DFT results

According to PBEsol, a neutral vacancy on the cadmium sublattice (V_{Cd}) (next to 1 S and 3 Se) in Cd₄S₂SeTe (R3m) (cell size N_atoms = 32) (remark: doubtful) has a net spin moment of the cell of 0.103 μB and a largest spin moment on one atom of 0.024 μB.

According to PBEsol, ScInN₂(100) (C2/m) (slab thickness = 4.8 Å) has a surface energy of 2.3 J/m2.

According to LDA, VMo₂GeSi₅ (Cm) has a density of states within about 0.2 eV of the Fermi level of 0.347 states/eV per atom.

At the r2SCAN+rVV10 level, SnSi₂ (P3m1) shows a formation energy of 0.2 eV/atom.

At the PBE level, the (110) surface of CoFe (Pm-3m) (9.9 Å film) (remark: doubtful: it includes the strain energy of another functional's geometry) shows a surface energy of 2.8 J/m2.

According to MACE-MPA-0 (machine-learned potential), neutral interstitial nitrogen (Nᵢ) in A7 Sb (32-site supercell, all Δμ = 0 relative to the elemental phases) has a formation energy of 2.1 eV.

At the PET-OMAD-S (machine-learned potential) level, MoRuAl₄(100) (Cmmm) (slab thickness = 9.1 Å) shows a surface energy of 1.9 J/m2.

According to r²SCAN, tin at the aluminum position (Sn_{Al}) in Sc₃AlN₄ (R-3m) (1 in every 4 substituted) has a lattice constant a of 3.135 Å, a lattice constant c of 30.71 Å, a mean distance from the doped site to its 6 nearest neighbours of 2.193 Å and a change in volume per atom of 2.129 %.

According to PW91, Ge₃Si(11-20) (P3m1) (9.9 Å film with H-terminated surfaces) has an electron affinity of 3.4 eV.

According to HSE06@PBE, InGaPAs(11-20) (R3m) (slab thickness = 6.2 Å) has a theoretical smallest direct gap of 1.424 eV.

At the HSE03 level, In₄AlGaP₃As₃ (Cm) (remark: doubtful: it includes the strain energy of another functional's geometry) shows an energy of mixing from In4Ga2P3As3 and In4Al2P3As3 in the P1 structure of -2.090 meV/atom.

Measurements on Ta2O5 (phase not stated) find an electron affinity of 3.2 eV. According to PBEsol, Ta₂O₅(010) (Cmmm) (slab thickness = 13.0 Å) has an electron affinity of 4.7 eV.

According to vdW-DF-cx, the (11-20) surface of GaBN2 (P3m1) (4.3 Å film) (remark: doubtful: it includes the strain energy of another functional's geometry) has a surface energy of 1.5 J/m2.

According to RPBE, Al4As3P (P-43m) (remark: doubtful: it includes the strain energy of another functional's geometry) has an energy of mixing from AlAs and AlP in the F-43m structure of 5.993 meV/atom.

According to PBEsol, LaNiBP(100) (P4/nmm) (slab thickness = 12.1 Å) has a work function of 3.4 eV.

According to PBE, a neutral Se-on-Pt antisite in a sheet of PtSe2 (36-atom cell) has an ionization potential of 5.3 eV.